[PBEsol] tetragonal (P42/nmc) HfO2, clamped to the polar phase's (011) plane at +2% biaxial strain, in its own lowest orientation (remark: not checked against measurements; the tetragonal cell is distorted, and is tetragonal only on average): mean optical permittivity = 5.08
[r2SCAN] tetragonal (P42/nmc) ZrO2 with Ti on 6.25% of the cation sites, clamped to the polar phase's (111) plane at +3% biaxial strain, in its own lowest orientation, one quasi-random Zr30Ti2O64 cell (remark: not checked against measurements; the tetragonal cell is distorted, and is tetragonal only on average): mean optical permittivity = 5.04
[PBEsol] monoclinic (P21/c) HfO2 with Sn on 6.25% of the cation sites, stress-free, one quasi-random Hf30Sn2O64 cell (remark: not checked against measurements): mean optical permittivity = 4.95
[r²SCAN+rVV10] Hf0.75Zr0.25O2 (polar orthorhombic Pca2₁) doped with La on 12.5% of the cation sublattice and charge-balanced by vacancies on 3.12% of O sites, σ = 0, single SQS configuration, Hf21Zr7La4O62 (remark: not checked against measurements): mean optical permittivity = 4.73